Q: What does VASP (HSE06, coarse mesh) give for InAs subjected to a strain of +1.2%?
A: The log10 of the direct hhe Auger coefficient is -27.49 cm⁶/s and the valley offset ΔE from Γ to the lower of X and L is 1.19 eV.